compound & symmetry & case & method & remark & result \\
\hline
Co2PrSi2 & I4/mmm & (100) face, 5.8 Å slab & PBEsol & doubtful & D(E) averaged from about 0.2 eV below to about 0.2 eV above E$_{F}$ 1.867 states/eV per atom; spin polarization P close to the Fermi level 59.96 % \\
La$_{3}$NiAl$_{3}$Ge$_{2}$ & No. 189 & - & PET-OMat-S (machine-learned potential) & - & heat of formation -0.68 eV atom⁻¹ \\
Ta$_{2}$MoAlN$_{2}$ & No. 11 & neutral missing molybdenum atom, vs. pure elements, 24 atoms/cell & PBEsol & - & E$_{f}$ 1.85 eV \\
MnFe$_{3}$PdNi & No. 6 & substitutional gold impurity at the palladium site, site fraction 1/6 & r2SCAN+rVV10 & doubtful: it includes the strain energy of another functional's geometry & substitutional energy 0.38 eV \\